Simulation summary

r2SCAN on HSE06 geometries run on baddeleyite (ZrO2), Co_{Zr} center, charge -1, spin 2, about C1 symmetry, nucleus: Zr with 7 O at 2.05 to 2.29 Å, 3.82 Å from the atom with the most spin (remark: not checked against measurements) finished: CQ(⁹¹Zr) = -25.8 MHz
PBEsol on HSE06 geometries run on ZrHfO4 (Pc), Pt_{Hf} center, polar orthorhombic phase, Hf and Zr in alternate (001) planes, charge +1, spin 1/2, about C1 symmetry, nucleus: Zr with 7 O at 2.01 to 2.38 Å, 2.38 Å from the atom with the most spin (remark: not checked against measurements) finished: CQ(⁹¹Zr) = -43.1 MHz